Calculated properties

At the DFT (PBE) level, a (001)-oriented Ni2CuSn surface in Cmcm, #63 (6.5 Å film) shows a work function Φ of 4.58 eV. At the DFT (PBE) level, a (010)-oriented TiNbO4 surface in Cmmm, #65 (13.5 Å film) shows a work function Φ of 4.33 eV. According to DFT (PBEsol), the (11-20) surface of ScAuGe in P63mc (6.5 Å film) (remark: doubtful: the cells may differ in a second way, such as a distortion that only some of them made, so their differences needn't come from the stated change) has a work function Φ of 4.46 eV. At the rVV10 level, a (110)-oriented NaCl-type lanthanum monotelluride surface (11.3 Å film) shows a work function Φ of 3.05 eV. At the DFT (r2SCAN) level, a (100) film of NbWGe2Si2 (about 12 Å thick (on the ordered crystal's own axes)) shows a work function Φ of 4.32 eV. At the DFT (PBE) level, the (11-20) surface of EuGe2 in P6/mmm (11.0 Å film) shows a work function Φ of 3.52 eV. According to DFT (PBE), a (10-10)-oriented ordered Zr0.5Ti0.5 surface in P-3m1, #164 (7.9 Å film) has a work function Φ of 3.83 eV. At the DFT (r2SCAN) level, the (11-20) surface of nickeline (NiAs) in P63/mmc (5.5 Å film) shows a work function Φ of 4.95 eV.